1. Cr-doped Σ3 (111)[1-10] symmetric tilt grain boundary of fcc Cu, solute on the Cu site 2.1 Å away from the interface plane, boundary area of 0.66 nm² per solute atom: r2SCAN meta-GGA (remark: this method missed its lab check) solute segregation energy, referenced to a substitutional site in bulk Cu (negative values favour segregation) 0.03 eV